First-principles data

Zn2STe (P6_3mc) | Stillinger-Weber (force field) | lowest optical-branch frequency at the BZ center (negative for an imaginary mode) 48.08 cm^-1
AgPdAl2 (Fm-3m), on the lattice of LiPdAl2 | PET-OMAD-S (machine-learned potential) | lowest optical-branch frequency at the BZ center (negative for an imaginary mode) 121.3 cm^-1
SiS2-type BeCl2 | LDA | lowest optical-branch frequency at the BZ center (negative for an imaginary mode) 79.39 cm^-1
CSi3O8 (R3m) | MACE-MPA-0 (machine-learned potential) | lowest optical-branch frequency at the BZ center (negative for an imaginary mode) -203.2 cm^-1
rhombohedral WS2, at 1.5 GPa | PET-OMAD-S+D3(BJ) (machine-learned potential) | lowest optical-branch frequency at the BZ center (negative for an imaginary mode) 294.0 cm^-1
RbCuTiN2 (P-4m2) | MACE-MPA-0 (machine-learned potential) | lowest optical-branch frequency at the BZ center (negative for an imaginary mode) 49.42 cm^-1
Pd2ZnBi (Fm-3m), on the lattice of Pd2AgBi | PBEsol | lowest optical-branch frequency at the BZ center (negative for an imaginary mode) 84.67 cm^-1
AgAlO2 (Pna2_1), -2.4% biaxial strain in the (010) plane | PBEsol | lowest optical-branch frequency at the BZ center (negative for an imaginary mode) 46.88 cm^-1
WSe2 (P63/mmc), on the lattice of HfSe2 | rVV10 | lowest optical-branch frequency at the BZ center (negative for an imaginary mode) 13.66 cm^-1
GeSi3O8 (Immm) | PET-OMat-S (machine-learned potential) | lowest optical-branch frequency at the BZ center (negative for an imaginary mode) 183.4 cm^-1
Bi2TeSe (P3m1) | PET-OMAD-S+D3(BJ) (machine-learned potential) | lowest optical-branch frequency at the BZ center (negative for an imaginary mode) 23.58 cm^-1
Ni3Ag (Cmmm) | PBE | lowest optical-branch frequency at the BZ center (negative for an imaginary mode) 98.35 cm^-1
Al3P2As (Imm2) | GFN1-xTB (tight binding) | lowest optical-branch frequency at the BZ center (negative for an imaginary mode) 87.83 cm^-1
TaTiN2 (P4/mmm), +0.8% biaxial strain in the (001) plane | CHGNet 0.3.0 (machine-learned potential) | lowest optical-branch frequency at the BZ center (negative for an imaginary mode) -118.4 cm^-1
BaTe2 (I4/mcm) | PBEsol | lowest optical-branch frequency at the BZ center (negative for an imaginary mode) -32.90 cm^-1
nickeline (NiAs) (P63/mmc) | r²SCAN | lowest optical-branch frequency at the BZ center (negative for an imaginary mode) 117.1 cm^-1
α-Ti, +2.4% biaxial strain in the (0001) plane, other dimensions held | PET-MAD-S 1.6 (machine-learned potential) | lowest optical-branch frequency at the BZ center (negative for an imaginary mode) 118.3 cm^-1
CuAu-type NaBi | PBEsol | lowest optical-branch frequency at the BZ center (negative for an imaginary mode) 101.3 cm^-1
cubic BaMoO3, at 20 GPa | r²SCAN | lowest optical-branch frequency at the BZ center (negative for an imaginary mode) 171.8 cm^-1
NbFeSb (F-43m) | PBEsol+U | lowest optical-branch frequency at the BZ center (negative for an imaginary mode) 208.8 cm^-1
GaAl3As4 (Amm2) | PBEsol | lowest optical-branch frequency at the BZ center (negative for an imaginary mode) 62.32 cm^-1
GaIn3N4 (P-43m) | r²SCAN | lowest optical-branch frequency at the BZ center (negative for an imaginary mode) 117.5 cm^-1
WSiGe (P3_212), -0.75% uniaxial strain along [0001] | r²SCAN | lowest optical-branch frequency at the BZ center (negative for an imaginary mode) 129.7 cm^-1
Y2GaAlO6 (P-6m2) | PBEsol | lowest optical-branch frequency at the BZ center (negative for an imaginary mode) 106.3 cm^-1 | average electronic part of the relative permittivity 4.040 | mean long-wavelength refractive index 2.010 | refractive index difference n_e − n_o -0.030
Pb2BiNbO6 (Pmm2) | SevenNet-0 (machine-learned potential) | lowest optical-branch frequency at the BZ center (negative for an imaginary mode) -120.4 cm^-1
In3GaN3As (P3m1), +3% shear strain between [0001] and [11-20] | PET-OMAD-S (machine-learned potential) | lowest optical-branch frequency at the BZ center (negative for an imaginary mode) 41.28 cm^-1
L1₂-ordered Pt3Ag, +1.5% biaxial strain in the (110) plane | LDA | lowest optical-branch frequency at the BZ center (negative for an imaginary mode) 121.0 cm^-1
GeAsSe, sheet, -1% uniaxial strain in its plane, at right angles to a shortest lattice vector | SevenNet-l3i5 (machine-learned potential) | lowest optical-branch frequency at the BZ center (negative for an imaginary mode) 21.31 cm^-1
Co2CdZnO4 (Cm) | PET-OMat-S (machine-learned potential) (remark: not the ground state) | lowest optical-branch frequency at the BZ center (negative for an imaginary mode) 59.33 cm^-1
Au4InAg (R3) | PET-OMAD-S (machine-learned potential) | lowest optical-branch frequency at the BZ center (negative for an imaginary mode) 55.78 cm^-1
PbIrPAs (P3m1) | PET-OMAD-S (machine-learned potential) (remark: doubtful: it relaxed to a cell whose proportions differ from the given one's by over 8%) | lowest optical-branch frequency at the BZ center (negative for an imaginary mode) 35.84 cm^-1
Li2SrGa2 (I4/mmm) | PET-OMat-S (machine-learned potential) | lowest optical-branch frequency at the BZ center (negative for an imaginary mode) 56.47 cm^-1